Crystal & System & Theory & Remark & Result \\
\hline
oxygen vacancy with incorporated sulfur near the interface between amorphous HfO₂ and the amorphous In₃GaZn₂O₈ beneath it & 0.1 Å deep in a-HfO₂, measured from interface 1 & HSE06 & one site in one model; one charge is only metastable; the glass itself may hold the carrier; includes a wider rearrangement of the stack; this method missed its lab check & transition level above valence band of amorphous In3GaZn2O8 (+2/+1) 2.27 eV \\
H interstitial near the amorphous Al₂O₃/amorphous In₃GaZn₂O₈ interface & on the a-Al₂O₃ side, 3.2 Å from interface 1, bonds: 1 O at charge +1, 2 Al and 1 Zn at charge -1 & TASK & one site in one model; a metastable level in HSE06; its depth differs with its charge; the same calculation in HSE06 missed its lab check & transition level above valence band of amorphous In3GaZn2O8 (0/-1) 1.29 eV \\